bare wurtzite ZnO(10-10), reaction ZnCl2* + THF(g) → ZnCl2(THF)* at a top Zn atom (originally bonded to 3 O), 1.34 nm² cell / rev-vdW-DF2//r2SCAN+rVV10 (remark: not checked against measurements; a state may be metastable) / reaction energy for uptake of the ligand: -0.87 eV
Co–Sr pair (neutral atoms, isolated), lowest state found, referenced to the free atoms / scalar-relativistic MP2 (remark: not checked against measurements) / pair potential V(r) at r = 0.8 Å: 297.3 eV / pair potential V(r) at r = 0.9 Å: 170.4 eV / pair potential V(r) at r = 1 Å: 100.2 eV / pair potential V(r) at r = 1.1 Å: 59.37 eV / pair potential V(r) at r = 2.2 Å: 0.171 eV